Calculated properties

| compound | case | theory | remark | shortest bond from adsorbate O to surface La [Å] | shortest bond from adsorbate C to surface La [Å] | shortest bond from adsorbate C to surface O [Å] | largest change in Mo-C bond length on adsorption [Å] | largest change in C-O bond length on adsorption [Å] |
|---|---|---|---|---|---|---|---|---|
| Mo(CO)6 on bare La2O3(0001) in its hexagonal polymorph | non-dissociative adsorption, θ = 0.83 nm⁻² | r²SCAN+rVV10 | a bond of the surface opens | 2.53 | 3.06 | 1.25 | 0.208 | 0.206 |